Simulation summary

hydroxyl-covered monoclinic HfO2(-111) with OH densities of 2.3 nm⁻² (terminal) and 2.3 nm⁻² (bridging), surface O atom (bonded to 2 Hf, and to C of the adsorbate; 0.4 Å below the adsorbate-free surface's top heavy atom) beside reacted CF2 (split into CHF (with H from the slab, on O) and F (on Hf)), coverage 0.76 per nm² | r²SCAN+rVV10 (remark: other products may be lower) | shortest bond length O-Hf: 2.23 Å | longest bond length O-Hf: 2.64 Å | bond length O-C (to the adsorbate): 1.21 Å